Computed values

Formula; Symmetry; Theory; Result
calcium silver chloride (Ca2Ag3Cl8); C2/m, no. 12; r2SCAN+rVV10; "mean Bader basin volume (Ag) 18.4 Å³; mean Bader basin volume (Ca) 13.1 Å³; mean Bader basin volume (Cl) 30.4 Å³"
K2Ag2PuS4; C2/m; r2SCAN; "mean Bader basin volume (K) 21.5 Å³; mean Bader basin volume (Ag) 19.1 Å³; mean Bader basin volume (Pu) 18.9 Å³; mean Bader basin volume (S) 29.7 Å³"
La-Y-Mg compound La2YMg6; P6/mmm, no. 191; r2SCAN; "mean Bader basin volume (La) 32.4 Å³; mean Bader basin volume (Y) 26.0 Å³; mean Bader basin volume (Mg) 23.8 Å³"
Al3 B8 Ga3 O24 Y2; P1, no. 1; r2SCAN; "mean Bader basin volume (Y) 12.5 Å³; mean Bader basin volume (Ga) 6.8 Å³; mean Bader basin volume (Al) 3.2 Å³; mean Bader basin volume (B) 1.4 Å³; mean Bader basin volume (O) 12.7 Å³"
Au-Bi compound Au3Bi4; C2/m, no. 12; r2SCAN+rVV10; "mean Bader basin volume (Au) 23.6 Å³; mean Bader basin volume (Bi) 28.7 Å³"
calcium zinc phosphide (Ca3Zn2P4); C2/m, no. 12; r2SCAN; "mean Bader basin volume (Ca) 13.5 Å³; mean Bader basin volume (Zn) 14.2 Å³; mean Bader basin volume (P) 28.4 Å³"
Fe-Cu-Zn compound Fe2CuZn; Cmm2, no. 35; r2SCAN; "mean Bader basin volume (Fe) 11.9 Å³; mean Bader basin volume (Cu) 12.3 Å³; mean Bader basin volume (Zn) 12.5 Å³"
hafnium niobium ruthenium boride (HfNb2Ru5B2); Cmmm, no. 65; r2SCAN; "mean Bader basin volume (Hf) 12.4 Å³; mean Bader basin volume (Nb) 12.7 Å³; mean Bader basin volume (Ru) 16.3 Å³; mean Bader basin volume (B) 7.6 Å³"
F9 O3 Ru4; P1, no. 1; r2SCAN; "mean Bader basin volume (Ru) 11.2 Å³; mean Bader basin volume (O) 12.6 Å³; mean Bader basin volume (F) 12.3 Å³"
manganese titanium selenide (MnTi3Se6); R-3, no. 148; r2SCAN; "mean Bader basin volume (Mn) 11.8 Å³; mean Bader basin volume (Ti) 10.0 Å³; mean Bader basin volume (Se) 28.3 Å³"
cesium barium magnesium bromide (Cs3BaMg2Br9); P-3m1, no. 164; r2SCAN+rVV10; "mean Bader basin volume (Cs) 40.8 Å³; mean Bader basin volume (Ba) 26.3 Å³; mean Bader basin volume (Mg) 6.0 Å³; mean Bader basin volume (Br) 40.8 Å³"
Hf-Ta-Nb compound HfTa14Nb; Cmmm, no. 65; r2SCAN; "mean Bader basin volume (Hf) 15.2 Å³; mean Bader basin volume (Ta) 18.5 Å³; mean Bader basin volume (Nb) 17.4 Å³"
Sc-Zr compound Sc3Zr2; C2/c, no. 15; r2SCAN; "mean Bader basin volume (Sc) 15.6 Å³; mean Bader basin volume (Zr) 36.6 Å³"
Rh2WIn; P4/mmm; r2SCAN; "mean Bader basin volume (Rh) 16.4 Å³; mean Bader basin volume (W) 13.9 Å³; mean Bader basin volume (In) 15.3 Å³"
Ag-Zn-Al compound AgZn4Al2; R-3m, no. 166; r2SCAN; "mean Bader basin volume (Ag) 16.7 Å³; mean Bader basin volume (Zn) 15.8 Å³; mean Bader basin volume (Al) 15.8 Å³"
La-Ni-Al compound LaNi2Al3; Cmcm, no. 63; r2SCAN; "mean Bader basin volume (La) 23.1 Å³; mean Bader basin volume (Ni) 22.3 Å³; mean Bader basin volume (Al) 11.1 Å³"